{"formula": "Ir(111), with a quarter layer of O in fcc hollows (2×2)", "case": "etch step *Ir + *OH + HCl(g) → *Ir-Cl + H2O(g) (HCl turning OH into H2O; once the site has reacted with 1 HCl), 1.02 nm² cell", "xc": "r2SCAN+rVV10", "length of the newly formed Ir-Cl bond in the product [Å]": 2.30}